Calculated properties

| compound | system | method | remark | result |
|---|---|---|---|---|
| rock-salt-structured SrO with Sr-site Ba substitution (2 in 16 f.u.) | one quasi-random cell, stress-free, space group Fmmm, pseudocubic axes a ≤ b ≤ c | PBEsol on r²SCAN+rVV10 geometries | not checked against measurements | mean Born effective charge of O along a -2.49 e; mean Born effective charge of O along b -2.49 e; mean Born effective charge of O along c -2.49 e |
| perovskite-phase BaTiO3 with Bi occupying 1 of the Ba sites and Sc occupying 1 of the Ti sites in 8 formula units | single SQS cell, stress σ = 0, SG R3m, pseudocubic setting with a ≤ b ≤ c | PBEsol on r²SCAN+rVV10 geometries | not checked against measurements | mean Born effective charge of O along a -2.92 e; mean Born effective charge of O along b -2.92 e; mean Born effective charge of O along c -2.92 e |
| Er-doped rutile TiO2 with 1 Er replacing Ti and 1 interstitial H per 16 formula units | most stable ordering identified (P1), optimized at zero stress, undistorted rutile axes labeled so that a ≤ b | PBEsol on r²SCAN+rVV10 geometries | not checked against measurements; the rutile cell can't hold a distortion that may lower it | mean Born effective charge of O along a -2.96 e; mean Born effective charge of O along b -2.99 e; mean Born effective charge of O along c -3.59 e; mean Born effective charge of H along a 0.77 e; mean Born effective charge of H along b 0.55 e; mean Born effective charge of H along c 0.44 e |
| rock-salt MgO with 4 Ga for Mg and 2 Mg vacancies in 16 formula units | lowest arrangement found, stress-free, space group C2/m, pseudocubic axes a ≤ b ≤ c | PBEsol on r²SCAN+rVV10 geometries | not checked against measurements | mean Born effective charge of O along a -1.98 e; mean Born effective charge of O along b -1.98 e; mean Born effective charge of O along c -2.06 e |